Relaxed structures from a DFT study of an O vacancy near the interface of Al2O3 on As-terminated In0.5Ga0.5As(001)

They can include metastable forms and reference structures, such as a clean host or a free molecule. Learned potentials proposed many of the starting structures, and made any amorphous part.

A periodic cell (Al58As56Ga24H4In24O80, charge +1, net moment 1 μB), relaxed in HSE06:
246
Lattice="11.849 0 0 0 11.7451 0 -0.5169 -0.4714 31.2563" pbc="T T T"
As 0.874 0.648 0.21
As 4.191 4.707 0.209
As 7.911 2.073 0.266
As 0.625 6.443 0.284
As 8.038 7.778 0.288
As 10.65 4.707 0.461
H 5.305 5.707 0.471
As 3.355 9.216 0.566
As 9.578 9.677 0.667
In -0.009 2.631 1.633
In 5.662 8.707 1.608
Ga 2.585 11.349 1.595
In 5.636 2.91 1.708
Ga 8.491 -0.02 1.765
Ga 2.573 5.692 1.799
Ga 8.899 5.901 1.809
In 11.688 8.481 1.813
As 4.05 1.227 2.988
As 10.054 1.342 3.13
As 7.341 4.363 3.1
As 4.114 7.135 3.179
As 7.196 10.146 3.194
As 1.398 4.118 3.267
As 1.324 10.038 3.284
As 10.103 7.207 3.451
Ga 8.664 2.806 4.591
In 5.613 11.636 4.648
Ga 2.811 2.682 4.651
In 5.679 5.684 4.682
Ga 2.763 8.594 4.683
Ga 8.621 8.693 4.73
In 11.561 11.557 4.67
In 11.683 5.607 4.773
As 1.383 1.258 6.107
As 7.285 1.333 6.071
As 4.14 4.16 6.143
As 7.249 7.195 6.143
As 4.092 10.115 6.136
As 10.001 4.198 6.162
As 1.408 7.145 6.168
As 10.002 10.123 6.181
In 5.737 2.747 7.645
In 11.653 2.742 7.598
Ga 2.766 5.663 7.595
Ga 8.645 5.729 7.6
In 11.635 8.626 7.622
In 5.692 8.675 7.64
Ga 2.734 11.562 7.62
Ga 8.64 11.619 7.589
As 4.122 1.278 9.094
As 10.036 1.297 9.055
As 1.38 4.239 9.064
As 7.297 4.27 9.089
As 4.108 7.148 9.055
As 10.016 7.177 9.085
As 1.376 10.104 9.092
As 7.301 10.157 9.079
In 11.632 -0.152 10.546
Ga 2.761 2.785 10.529
Ga 8.701 2.799 10.509
In 11.608 5.687 10.543
Ga 2.747 8.599 10.534
In 5.733 -0.151 10.603
In 5.679 5.721 10.574
Ga 8.669 8.692 10.555
As 1.362 1.366 11.985
As 7.341 1.395 12.012
As 10.061 4.189 12.037
As 1.343 7.157 12.003
As 7.276 7.215 12.002
As 4.161 10.034 11.986
As 10.06 10.149 12.039
As 4.11 4.226 12.054
Ga 2.779 -0.163 13.3
Ga 8.644 5.703 13.387
Ga 8.747 -0.024 13.471
Ga 2.663 5.665 13.482
In -0.197 8.655 13.508
In -0.175 2.784 13.595
In 5.781 2.834 13.556
In 5.732 8.634 13.595
As 4.123 1.248 14.794
As 1.416 10.252 14.824
As 3.997 7.114 14.942
As 9.959 7.135 14.855
As 7.39 10.273 14.879
As 7.308 4.418 15.047
As 10.125 1.334 15.135
As 1.375 4.245 15.137
Ga 8.775 8.785 16.284
Ga 2.84 8.865 16.281
In 5.619 -0.195 16.362
Ga 2.767 2.526 16.42
Ga 8.706 2.935 16.448
In 11.522 5.796 16.462
In -0.09 -0.221 16.616
In 5.52 5.723 16.571
As 0.726 7.989 17.483
As 6.568 7.993 17.484
H 8.432 0.333 17.722
As 2.118 0.588 17.811
As 7.326 1.372 17.75
As 4.58 3.502 17.755
As 10.626 9.475 17.895
As 4.673 9.615 17.863
As 10.02 4.518 18.238
H 1.036 7.68 18.934
Al 3.045 4.015 19.429
O 9.634 -0.189 19.721
O 1.456 4.736 19.754
O 6.924 5.938 19.786
Al -0.12 3.825 19.882
Al 8.675 5.759 19.94
Al 6.961 7.893 19.864
O 0.034 2.029 20.018
Al 1.605 1.111 20.113
Al 7.501 1.784 20.168
O 6.97 9.668 20.154
O 4.546 0.413 20.317
O 8.804 7.537 20.371
Al 10.432 1.093 20.487
O 9.169 2.375 20.518
O 3.873 5.231 20.534
Al 8.36 10.721 20.49
Al 5.658 10.879 20.589
Al 4.551 2.032 20.732
O 2.787 2.574 20.685
O 6.151 2.849 20.699
Al 5.535 5.783 20.842
O 7.155 0.213 20.93
Al 2.195 5.911 21.031
O 5.521 7.552 21.061
O 2.684 7.626 21.324
O 1.2 -0.037 21.353
O 11.201 4.005 21.591
O 8.764 5.018 21.575
O 0.454 6.45 21.622
Al 9.859 8.308 21.627
O -0.29 8.975 21.784
Al 4.217 8.367 21.938
O 9.142 9.926 21.867
Al 9.373 3.395 21.973
O 4.775 10.088 22.002
O 10.563 0.723 22.256
Al 1.125 7.955 22.271
O 6.274 5.175 22.385
Al 0.598 10.494 22.391
O 4.473 2.7 22.497
Al 6.23 3.374 22.455
O 2.091 4.86 22.5
O 7.839 2.614 22.658
Al 2.77 3.262 22.663
Al 0.292 5.055 22.691
Al 7.953 5.949 22.892
O 9.321 7.218 22.96
O 1.874 9.445 23.053
Al 9.726 10.895 23.226
Al -0.367 1.878 23.263
O 1.272 2.569 23.26
O 10.158 3.014 23.566
Al 4.841 11.039 23.563
O 4.135 7.781 23.659
O 5.944 0.793 23.751
O 11.382 10.748 23.871
O 8.491 0.089 24.034
O 3.577 0.541 24.115
Al 7.519 1.563 24.055
O 7.12 7.119 24.182
O 6.162 3.194 24.324
Al 4.682 1.971 24.417
O 8.347 4.91 24.36
O -0.318 5.144 24.416
O 6.13 10.054 24.386
Al 2.653 8.657 24.466
O 9.035 9.508 24.498
O 3.25 3.321 24.605
Al 8.834 7.784 24.578
Al 5.433 7.229 24.722
Al 9.956 4.234 24.823
O 0.111 1.412 24.904
O 3.771 10.003 24.862
Al 7.71 10.518 24.956
Al 6.731 4.666 25.115
Al 1.607 2.406 25.156
O 5.158 5.531 25.229
Al -0.126 -0.201 25.418
Al 3.034 -0.26 25.67
Al 3.671 4.646 25.767
O 2.414 5.848 25.816
O 7.942 1.703 25.873
Al 0.716 5.333 25.882
O 9.549 7.132 25.975
Al 5.328 9.867 26.002
O 1.357 10.8 25.96
O 1.953 8.372 26.06
O 4.999 1.939 26.236
O 2.498 1.342 26.263
O 10.013 3.435 26.305
O 5.288 8.097 26.276
O 1.004 3.634 26.36
O 10.434 0.246 26.597
O 7.12 10.238 26.597
Al 9.548 1.861 26.778
Al 6.585 2.359 26.778
O 6.845 4.131 26.766
O 4.406 11.106 26.9
O 0.427 6.405 27.288
Al 2.191 7.067 27.277
O 11.06 9.319 27.317
Al 1.059 9.563 27.27
O 3.619 3.838 27.365
Al 10.032 7.868 27.448
Al 3.57 2.037 27.493
Al 5.186 7.572 28.003
Al 10.673 10.948 28.045
O 3.779 6.487 28.125
Al 1.033 3.462 28.184
O 8.476 8.447 28.314
Al 7.707 10.034 28.251
O 6.902 2.023 28.443
Al 6.753 4.831 28.376
O 6.594 6.584 28.405
O 0.533 11.074 28.415
O 1.902 8.501 28.463
O 1.89 1.998 28.639
O 9.381 2.008 28.586
O 11.286 4.069 28.726
O 9.05 11.134 28.713
Al 4.779 11.245 28.655
O 10.21 6.752 28.832
O 4.75 9.103 28.759
O 4.481 1.344 28.883
Al 3.583 4.828 28.921
O 1.769 4.928 28.876
O 8.361 4.88 29.043
Al -0.046 5.801 28.988
O 6.559 11.149 29.028
O 5.401 4.095 29.208
Al 8.371 6.802 29.228
Al 7.984 0.81 29.258
Al 9.659 3.66 29.302
O 3.072 11.02 29.277
Al 1.621 0.372 29.407
Al 3.115 9.246 29.543
Al 5.668 2.367 29.714
H 9.441 9.43 30.484

A periodic cell (Al58As56Ga24H4In24O80), relaxed in HSE06:
246
Lattice="11.849 0 0 0 11.7451 0 -0.5169 -0.4714 31.2563" pbc="T T T"
As 0.883 0.72 0.186
As 4.162 4.676 0.249
As 7.958 2.081 0.259
As 8.013 7.733 0.323
As 10.614 4.792 0.37
As 0.624 6.469 0.412
H 5.259 5.705 0.474
As 3.344 9.237 0.469
As 9.533 9.659 0.662
In 5.665 8.712 1.53
Ga 2.577 11.369 1.532
In 11.773 2.733 1.557
In 5.676 2.899 1.71
Ga 8.479 -0.017 1.751
Ga 8.969 5.879 1.848
Ga 2.573 5.701 1.855
In 11.649 8.535 1.85
As 4.053 1.236 2.977
As 10.058 1.36 3.103
As 7.351 4.373 3.116
As 4.125 7.176 3.166
As 7.167 10.155 3.181
As 1.377 4.107 3.276
As 1.344 10.076 3.269
As 10.091 7.246 3.497
Ga 2.814 2.693 4.64
Ga 8.665 2.804 4.582
In 11.568 11.59 4.646
In 5.61 11.651 4.64
In 5.681 5.708 4.668
Ga 2.764 8.618 4.674
Ga 8.599 8.733 4.735
In 11.684 5.625 4.769
As 1.389 1.271 6.11
As 7.286 1.339 6.076
As 4.141 4.181 6.134
As 7.247 7.21 6.149
As 4.094 10.13 6.141
As 10.001 4.207 6.16
As 1.413 7.163 6.167
As 10.008 10.156 6.174
Ga 8.646 -0.11 7.59
In 5.737 2.765 7.634
In 11.656 2.756 7.592
Ga 2.769 5.677 7.59
Ga 8.646 5.737 7.594
In 11.63 8.645 7.607
In 5.689 8.685 7.641
Ga 2.733 11.572 7.621
As 4.125 1.292 9.093
As 10.043 1.31 9.061
As 1.385 4.247 9.065
As 7.299 4.278 9.093
As 4.11 7.155 9.062
As 10.02 7.189 9.081
As 1.374 10.111 9.095
As 7.307 10.164 9.081
Ga 2.763 2.792 10.531
Ga 8.704 2.806 10.511
In 11.61 5.694 10.537
Ga 2.745 8.604 10.534
In 5.737 -0.142 10.596
In 11.634 -0.145 10.551
In 5.682 5.726 10.578
Ga 8.671 8.695 10.556
As 1.367 1.371 11.993
As 7.347 1.395 12.016
As 10.066 4.196 12.039
As 1.345 7.156 12.005
As 7.282 7.216 12.011
As 4.166 10.038 11.982
As 10.063 10.15 12.046
As 4.114 4.229 12.063
Ga 2.786 -0.166 13.301
Ga 8.648 5.699 13.398
Ga 8.747 -0.025 13.479
Ga 2.664 5.667 13.489
In -0.197 8.648 13.51
In -0.175 2.79 13.6
In 5.788 2.833 13.56
In 5.733 8.639 13.595
As 4.137 1.237 14.794
As 1.42 10.244 14.819
As 4 7.119 14.946
As 9.964 7.129 14.87
As 7.391 10.269 14.891
As 10.122 1.339 15.142
As 1.374 4.248 15.146
As 7.313 4.414 15.059
Ga 8.775 8.777 16.297
Ga 2.843 8.867 16.29
In 5.625 -0.198 16.385
Ga 2.783 2.527 16.411
Ga 8.704 2.931 16.475
In 11.521 5.792 16.49
In -0.088 -0.224 16.605
In 5.516 5.72 16.575
As 0.726 7.994 17.496
As 6.578 7.974 17.514
As 4.606 3.492 17.733
H 8.45 0.322 17.753
As 2.127 0.573 17.78
As 7.338 1.357 17.783
As 10.624 9.483 17.899
As 4.684 9.601 17.878
As 10.015 4.513 18.268
H 1.034 7.696 18.948
Al 3.059 3.922 19.43
O 1.467 4.649 19.721
O 9.65 -0.2 19.796
O 6.925 5.9 19.829
Al -0.123 3.78 19.892
Al 6.957 7.854 19.903
O 0.021 1.996 19.987
Al 8.676 5.724 19.997
Al 1.576 1.063 20.074
Al 7.506 1.76 20.209
O 6.986 9.63 20.2
O 4.553 0.351 20.347
O 8.796 7.503 20.424
O 3.875 5.152 20.542
Al 8.374 10.693 20.533
Al 10.434 1.099 20.552
O 9.159 2.38 20.561
O 2.786 2.482 20.638
Al 5.672 10.833 20.632
O 6.128 2.79 20.747
Al 4.527 1.958 20.8
Al 5.521 5.745 20.87
O 7.163 0.181 20.965
Al 2.18 5.83 20.997
O 5.499 7.515 21.082
O 1.084 -0.124 21.25
O 2.681 7.519 21.359
O 0.43 6.37 21.487
O 11.207 3.892 21.631
O 8.786 4.997 21.636
Al 9.838 8.261 21.694
O -0.304 8.858 21.847
O 9.16 9.903 21.912
Al 4.181 8.324 21.961
O 4.778 10.043 22.037
Al 9.387 3.371 22.063
O 10.503 0.829 22.343
Al 1.11 7.799 22.348
Al 0.603 10.392 22.329
O 6.276 5.144 22.419
O 4.431 2.662 22.525
Al 6.218 3.338 22.487
O 2.033 4.782 22.477
O 7.853 2.594 22.698
Al 0.239 5.063 22.656
Al 2.746 3.231 22.779
O 1.923 9.402 22.949
Al 7.95 5.911 22.954
O 9.273 7.196 23.029
O 1.292 2.432 23.332
Al 9.738 10.88 23.26
Al 11.442 1.945 23.359
Al 4.854 11.013 23.585
O 5.935 0.78 23.73
O 10.182 3.143 23.731
O 4.106 7.777 23.689
O 11.418 10.737 23.822
Al 7.51 1.51 24.044
O 8.467 0.022 24.053
O 3.601 0.48 24.154
O 6.132 3.184 24.325
O 7.089 7.059 24.303
O 8.339 4.912 24.437
O -0.315 5.358 24.364
Al 2.6 8.696 24.417
O 6.103 10.028 24.429
Al 4.669 1.958 24.45
O 3.237 3.324 24.632
O 9.038 9.434 24.572
Al 8.842 7.706 24.691
Al 5.371 7.207 24.784
Al 0.996 6.639 24.921
O -0.012 1.436 25.016
Al 10.037 4.441 24.977
O 3.72 9.93 24.973
Al 7.706 10.449 24.993
Al 6.654 4.69 25.101
Al 1.556 2.4 25.242
O 5.044 5.51 25.236
Al -0.107 -0.243 25.391
Al 3.055 -0.276 25.723
O 1.356 8.277 25.677
O 7.946 1.709 25.817
Al 3.507 4.671 25.82
O 1.377 10.768 25.945
O 2.357 5.999 25.979
O 9.712 6.977 25.993
Al 5.329 9.845 26.067
O 2.506 1.309 26.289
O 4.994 1.927 26.251
O 1.059 3.607 26.347
O 5.268 8.078 26.328
O 10.363 0.086 26.498
O 9.885 3.52 26.489
Al 9.579 1.729 26.607
O 7.102 10.251 26.625
O 6.78 4.13 26.738
Al 6.586 2.362 26.755
O 4.442 11.131 26.911
Al 1.005 9.442 27.136
O 11.049 9.271 27.332
O 3.644 3.866 27.413
Al 3.547 2.063 27.525
Al 10.446 7.597 27.461
Al 2.082 6.704 27.697
O 0.257 6.763 27.667
Al 10.657 10.89 28.026
Al 1.096 3.605 28.068
Al 5.2 7.59 28.062
O 2.137 8.536 28.174
O 3.859 6.471 28.312
Al 7.694 10.038 28.288
O 9.434 1.934 28.385
O 6.955 2.066 28.421
Al 9.691 3.72 28.366
Al 6.75 4.812 28.352
O 6.572 6.551 28.433
O 8.351 8.456 28.358
O 0.508 11.102 28.37
O 1.916 2.105 28.652
O 11.354 4.149 28.71
O 9.065 11.124 28.731
Al 4.811 11.304 28.659
O 8.413 4.85 28.813
O 1.841 5.133 28.761
O 4.831 9.168 28.768
O 4.514 1.384 28.89
Al 3.692 4.801 29.01
O 10.086 6.762 28.997
O 6.585 11.228 29.029
Al 8.046 0.838 29.211
Al -0.193 5.858 29.21
Al 8.29 6.876 29.187
O 3.073 11.082 29.228
Al 1.593 0.428 29.346
O 5.451 4.084 29.27
Al 3.154 9.31 29.443
Al 5.737 2.352 29.721
H 9.401 9.394 30.478

A periodic cell (Al58As56Ga24H4In24O81), relaxed in r2SCAN:
247
Lattice="11.849 0 0 0 11.7451 0 -0.5169 -0.4714 31.2563" pbc="T T T"
As 0.926 0.694 0.212
As 4.115 4.68 0.176
As 8.066 7.787 0.239
As 7.912 2.051 0.273
As 0.643 6.453 0.252
As 10.657 4.713 0.409
H 5.216 5.701 0.413
As 3.428 9.303 0.634
As 9.604 9.696 0.651
In -0.013 2.656 1.616
In 5.729 8.702 1.608
Ga 2.612 11.408 1.622
In 5.664 2.913 1.678
Ga 8.504 -0.023 1.758
Ga 2.543 5.701 1.795
Ga 8.926 5.919 1.768
In 11.717 8.489 1.789
As 4.068 1.264 3.007
As 10.057 1.351 3.125
As 7.354 4.39 3.079
As 4.12 7.131 3.161
As 7.227 10.152 3.215
As 1.397 4.123 3.275
As 1.333 10.059 3.28
As 10.113 7.221 3.432
Ga 8.664 2.817 4.57
In 5.625 11.642 4.647
Ga 2.817 2.702 4.657
In 5.681 5.686 4.673
Ga 2.771 8.6 4.659
Ga 8.639 8.694 4.728
In 11.56 11.564 4.667
In 11.68 5.62 4.767
As 1.393 1.264 6.104
As 7.298 1.343 6.069
As 7.259 7.197 6.137
As 4.092 10.116 6.127
As 4.144 4.168 6.151
As 9.994 4.204 6.154
As 1.421 7.154 6.158
As 10.006 10.126 6.186
In 5.74 2.745 7.646
In 11.652 2.745 7.588
Ga 2.768 5.671 7.589
Ga 8.642 5.728 7.593
In 11.643 8.627 7.619
In 5.694 8.677 7.631
Ga 2.736 11.56 7.611
Ga 8.643 11.622 7.584
As 4.117 1.274 9.089
As 10.034 1.299 9.051
As 1.383 4.24 9.055
As 7.302 4.271 9.089
As 4.106 7.15 9.052
As 10.012 7.176 9.077
As 1.384 10.106 9.089
As 7.304 10.16 9.074
In 11.63 -0.154 10.543
Ga 2.756 2.78 10.52
Ga 8.7 2.796 10.506
In 11.602 5.68 10.538
Ga 2.746 8.596 10.531
Ga 8.666 8.689 10.547
In 5.731 -0.154 10.603
In 5.676 5.718 10.574
As 1.362 1.364 11.981
As 7.345 1.391 12.009
As 4.1 4.217 12.045
As 10.053 4.183 12.035
As 1.341 7.15 11.993
As 7.28 7.211 11.999
As 4.154 10.028 11.982
As 10.05 10.145 12.031
Ga 2.772 -0.171 13.296
Ga 8.639 5.695 13.391
Ga 8.742 -0.031 13.473
Ga 2.653 5.652 13.473
In -0.208 8.643 13.499
In -0.184 2.774 13.599
In 5.776 2.829 13.555
In 5.73 8.628 13.595
As 4.117 1.234 14.783
As 1.403 10.244 14.808
As 3.986 7.098 14.921
As 9.948 7.128 14.856
As 7.392 10.267 14.88
As 7.303 4.411 15.046
As 10.108 1.327 15.139
As 1.371 4.235 15.133
Ga 8.76 8.771 16.3
Ga 2.833 8.851 16.255
In 5.609 -0.205 16.37
Ga 2.769 2.511 16.415
Ga 8.686 2.926 16.463
In 11.506 5.778 16.469
In -0.103 -0.238 16.622
In 5.506 5.718 16.572
As 0.737 7.966 17.486
As 6.564 7.975 17.502
H 8.409 0.323 17.727
As 4.551 3.517 17.747
As 2.107 0.576 17.797
As 7.306 1.364 17.767
As 4.638 9.595 17.847
As 10.621 9.453 17.911
As 9.979 4.512 18.234
H 1.059 7.675 18.938
Al 3.02 4.003 19.437
O 9.618 -0.214 19.714
O 1.419 4.716 19.742
O 6.877 5.937 19.82
Al -0.149 3.79 19.852
Al 6.917 7.881 19.901
O 0.018 1.997 19.976
Al 8.633 5.746 19.96
Al 1.595 1.094 20.101
Al 7.484 1.772 20.196
O 6.94 9.659 20.164
O 4.546 0.395 20.308
O 8.78 7.524 20.373
Al 10.421 1.07 20.486
O 9.155 2.355 20.515
O 3.832 5.22 20.541
Al 8.347 10.7 20.498
O 2.772 2.544 20.633
Al 5.649 10.869 20.646
O 6.125 2.833 20.702
Al 4.523 2.01 20.751
Al 5.482 5.791 20.883
O 7.152 0.198 20.961
Al 2.136 5.9 21.039
O 5.461 7.56 21.096
O 1.184 -0.074 21.32
O 2.632 7.575 21.42
O 11.16 3.953 21.552
O 8.737 4.991 21.583
O 0.399 6.428 21.628
Al 9.853 8.281 21.64
O -0.3 8.937 21.841
O 9.133 9.904 21.865
Al 9.361 3.367 21.99
Al 4.144 8.36 22.019
O 4.746 10.078 22.023
O 10.543 0.72 22.255
O 6.245 5.162 22.405
Al 1.07 7.891 22.42
Al 0.651 10.446 22.394
O 4.444 2.692 22.492
Al 6.208 3.359 22.465
O 2.039 4.836 22.503
O 7.822 2.589 22.651
Al 2.753 3.265 22.739
Al 0.224 5.008 22.653
Al 7.937 5.918 22.92
O 9.281 7.201 22.961
O 1.932 9.432 23.054
Al 9.742 10.882 23.214
Al -0.386 1.85 23.294
O 1.256 2.524 23.255
O 10.158 3.014 23.592
Al 4.808 11.018 23.587
O 4.094 7.745 23.724
O 5.927 0.78 23.762
O 11.4 10.726 23.855
O 8.497 0.077 24.014
O 3.558 0.542 24.127
Al 7.511 1.544 24.059
O 1.177 7.362 24.147
O 7.095 7.082 24.225
O 6.152 3.179 24.327
O -0.385 5.197 24.339
Al 4.671 1.965 24.445
O 8.337 4.878 24.376
O 6.137 10.04 24.371
O 9.044 9.489 24.5
O 3.254 3.317 24.608
Al 8.813 7.767 24.589
Al 2.569 8.6 24.577
Al 5.397 7.198 24.773
O 0.093 1.369 24.923
Al 9.989 4.252 24.87
O 3.77 9.987 24.863
Al 7.717 10.508 24.944
Al 6.707 4.658 25.129
Al 1.567 2.401 25.189
O 5.117 5.498 25.268
Al -0.124 -0.256 25.421
Al 0.739 6.159 25.407
Al 3.028 -0.282 25.682
Al 3.58 4.647 25.8
O 7.929 1.67 25.879
O 9.617 7.081 25.924
O 2.434 5.927 25.952
Al 5.329 9.862 25.986
O 1.364 10.749 25.962
O 2.492 1.316 26.291
O 4.986 1.957 26.264
O 9.976 3.421 26.344
O 1.051 3.664 26.261
O 5.336 8.105 26.31
O 2.215 8.436 26.335
O 10.412 0.201 26.58
O 7.133 10.259 26.586
Al 9.551 1.824 26.765
Al 6.586 2.351 26.791
O 6.846 4.121 26.78
O 4.428 11.107 26.898
O 0.251 6.688 27.122
O 11.14 9.335 27.307
O 3.608 3.859 27.419
Al 10.301 7.761 27.357
Al 1.144 9.563 27.366
Al 3.55 2.05 27.518
Al 2.211 6.998 27.49
Al 1.074 3.604 27.993
Al 5.236 7.625 28.038
Al 10.696 10.936 28.039
O 3.879 6.528 28.247
O 8.552 8.454 28.246
Al 7.762 10.024 28.22
Al 6.782 4.851 28.377
O 6.643 6.61 28.4
O 0.551 11.134 28.423
O 6.918 2.019 28.458
O 9.406 1.999 28.584
O 1.895 2.132 28.644
O 1.758 5.245 28.639
O 11.351 4.138 28.686
O 1.817 8.453 28.678
O 9.085 11.133 28.733
Al 4.794 11.221 28.654
O 4.744 9.149 28.799
O 4.483 1.343 28.898
Al 3.631 4.873 28.941
Al -0.034 5.873 28.904
O 10.251 6.777 28.856
O 8.416 4.906 28.986
O 6.595 11.141 29.015
Al 8.416 6.856 29.141
Al 9.715 3.684 29.199
O 5.441 4.114 29.239
Al 7.999 0.795 29.255
O 3.049 11.043 29.252
Al 1.633 0.467 29.382
Al 3.105 9.275 29.603
Al 5.677 2.37 29.712
H 9.461 9.461 30.468
